Calculated properties

Task: estimate the PET-OMat-S+D3(BJ) (machine-learned potential) result for La₂PbI₂ (space group R3̄m) (remark: without LO-TO splitting).
Answer: highest phonon wavenumber at q = 0 (without LO–TO splitting) 138 cm^-1

Task: estimate the HSE result for a free-standing 2D crystal of C₃NH₅Br.
Answer: ionisation energy 7.40 eV

Q: What does GGA-PBEsol give for NaLiBeGeSe₄ (space group I4̄)?
A: The hole eff. mass (directional harmonic avg.) is 0.646 mₑ.

Q: What does revTPSS give for LaBaO₂Br (space group I4mm) (on the lattice of LaPbO2Br)?
A: The calculated electronic band gap is 3.42 eV.

Task: estimate the EAM (force field) result for AlAg2Cu5 (space group C2/m).
Answer: volume per atom 14.2 Å³/atom

Task: estimate the r²SCAN result for Cu3SbS4 (space group Amm2) (Ima2 order) (remark: doubtful: a label or description may not fit the structure that was computed).
Answer: mean density of states in a window of roughly ±0.4 eV centred on EF 0.504 states/eV per atom and configurational energy (P4̄3m ordering taken as zero) 56.96 meV per atom

Task: estimate the GGA-PBEsol result for NbRu₂Ni₃Al₄ (space group P4mm).
Answer: calculated electronic band gap 0.00 eV

Q: What does DD-RSH-CAM give for post-aragonite CaCO3 (space group Pmmn)?
A: The calculated electronic band gap is 8.70 eV.

Q: What does r²SCAN+rVV10 give for SnGeTe₃ (space group P3̄1m)?
A: The volume per atom is 31.8 Å³/atom.

Task: estimate the GGA-PBEsol result for Hf3VRh4 (space group I4/mmm) (remark: doubtful).
Answer: magnetic moment 0.33 μB/atom

Task: estimate the r²SCAN+rVV10 result for Nb₅WCo₄ (space group P4/mmm).
Answer: volume per atom 14.5 Å³/atom

Q: What does rSCAN give for BaY₂FeO₆ (space group R3̄)?
A: The mean density of states in a window of roughly ±0.2 eV centred on EF is 0.467 states/eV per atom, the spin polarization near the Fermi level is 100 % and the maximum spin magnetic moment on a single atom is 3.521 μ_B.

Q: What does HISS give for Co₄Ge (space group C2/c) (no spin)?
A: The mean density of states in a window of roughly ±0.2 eV centred on EF is 0.461 states/eV per atom.

Task: estimate the PET-OMat-S (machine-learned potential) result for Ti₂NbCrC₃ (space group Cm).
Answer: volume per atom 11.4 Å³/atom

Task: estimate the rVV10 result for C₆H₁₀Cl₄N₄Sn (space group P1̄) (at 1 GPa).
Answer: volume per atom 12.6 Å³/atom

Q: What does MACE-MPA-0 (machine-learned potential) give for Co₄InSn₂Sb (space group I4/mmm)?
A: The volume per atom is 17.7 Å³/atom.

Q: What does TASK give for ZrNiAs (space group Cmcm) (+0.8% biaxial strain in the (001) plane)?
A: The calculated electronic band gap is 0.00 eV.

Q: What does GGA-PBEsol give for MnFe₂Ni₅ (space group Cmmm)?
A: The magnetic moment is 1.39 μB/atom.

Task: estimate the LC-ωPBE result for Na2ScBiSe2S2 (space group P2/m) (+1.5% biaxial strain in the (001) plane).
Answer: photon energy at which the absorption coefficient reaches 10 μm⁻¹ 7.681 eV, reflectance at 589 nm 12.55 %, n at 589 nm 2.097, extinction coefficient k at 589 nm 0.000, n at 193 nm 2.582 and extinction coefficient k at 193 nm 0.000

Task: estimate the vdW-DF result for CaZn3O4 (space group Cm) (P1 order with 46% unlike pairs).
Answer: E_form -2.04 eV per atom

Task: estimate the GFN1-xTB (tight binding) result for Ge₉Sn (space group I4̄) (+1.6% biaxial strain in the (001) plane).
Answer: mean density of states in a window of roughly ±0.2 eV centred on EF 0.022 states/eV per atom, strain energy 3.963 meV per atom and average of the two in-plane principal stresses (tension taken as positive) 1.556 GPa

Task: estimate the PET-OMAD-S (machine-learned potential) result for MgAuSb (space group F4̄3m) (+2% biaxial strain in the (001) plane, other dimensions held).
Answer: softest optical mode frequency at q = 0 (negative if unstable) 108.4 cm^-1

Task: estimate the GGA-PBEsol result for CuCdF5 (space group C2/m).
Answer: E_form -1.63 eV per atom

Q: What does r²SCAN-L give for 1T-MnTe₂ (remark: doubtful: it includes the strain energy of another functional's geometry)?
A: The E_form is -0.35 eV per atom.
In experiments on MnTe2 (Pa-3), the formation enthalpy is -30 kcal/mol, or -0.434 eV/atom (298 K).

Q: What does TASK give for CdAl₄Sb₄Se (space group R3m) (+1.2% uniaxial strain along [11-20])?
A: The electron effective mass m* is 0.21 mₑ.

Q: What does PET-OMat-S (machine-learned potential) give for Pb3Zn2Te5 (space group R-3m)?
A: The E_form is -0.28 eV per atom.

Task: estimate the GGA-PBEsol result for MnAgGa₂ (space group P4/mmm).
Answer: C12 46.27 GPa, C13 84.82 GPa, C33 149.2 GPa, C44 8.23 GPa, maximum spin magnetic moment on a single atom 2.182 μ_B and MAE per atom (> 0 for easy axis) 0.066 meV per atom

Q: What does PET-OMat-S (machine-learned potential) give for Zn₂Ge₂PAs₃ (space group P1) (P1 order)?
A: The E_form is -0.14 eV per atom.

Task: estimate the LAK result for YScSe (space group P4/nmm) (-1.6% biaxial strain in the (001) plane).
Answer: mean density of states in a window of roughly ±0.2 eV centred on EF 0.696 states/eV per atom

Task: estimate the N12-SX result for In₂Ga₂SSe₃ (space group Pm) (-3.6% biaxial strain in the (001) plane).
Answer: calculated electronic band gap 2.37 eV

Task: estimate the DFT-LDA result for Cd₂HgSe₃ (space group P3m1).
Answer: volume per atom 27.4 Å³/atom

Task: estimate the MACE-MPA-0 (machine-learned potential) result for Au₄Cu₃Li (space group I4/mmm).
Answer: VRH shear modulus G 29.25 GPa, E_Hill 80.48 GPa, C11 155.8 GPa, C12 71.18 GPa, C13 102.5 GPa and C33 111.9 GPa